Calculated properties

Formula & Case & Functional & Remark & Segregation energy from an interstitial site in bulk NiAl (negative if bound) [eV] \\
\hline
interstitial O at the asymmetric 52.2° grain boundary (3 -4 0)/(2 -11 10) (Σ75) in CsCl-type NiAl & site ranked 100 of 141 from the most stable by a learned potential, 0.81 solute atoms per nm² & DFT (r2SCAN) & not checked against measurements; counted from an added atom in the bulk, though it's lower there on a host's site; may depend on the cell's size & -0.34 \\